DFT results

1. Na2CsSb (R-3m, rhombohedral): GGA-PBEsol Debye temperature from elastic constants 161.7 K
2. AgKRb4Te2H2 (I4/mmm, tetragonal): PET-MAD-S 1.6 (machine-learned potential) Debye temperature from elastic constants 159.8 K
3. InLiS2 (P-4m2, tetragonal): GGA-PBEsol Debye temperature from elastic constants 261.7 K
4. Ag2InSb (R-3m, rhombohedral): GGA-PBEsol Debye temperature from elastic constants 109.8 K
5. In4Ga2N5As (P3m1): GGA-PBEsol Debye temperature from elastic constants 314.2 K
6. Ag5Pt (P-6m2, hexagonal): EAM (force field) Debye temperature from elastic constants 231.1 K
7. MgZnSe2 (I-42d): GGA-PBEsol Debye temperature from elastic constants 251.7 K
8. CuAu-ordered CuInS2 (P-4m2, tetragonal): PET-OMAD-S (machine-learned potential) Debye temperature from elastic constants 267.5 K [observed: CuInS2 (chalcopyrite, I-42d): Debye temperature = 273 K (low-temperature limit, T to 0 K)]